First-principles data

When triclinic CuCo<sub>2</sub>Fe<sub>3</sub>(PO<sub>4</sub>)<sub>6</sub> (space group #1) is calculated with r2SCAN+U, the P 3p electron count per atom (filled states) is 1.0, the mean energy of the filled phosphorus 3p states measured from the Fermi level is -5.20 eV, the O 2p electron count per atom (filled states) is 5.1 and the mean energy of the filled oxygen 2p states measured from the Fermi level is -3.05 eV.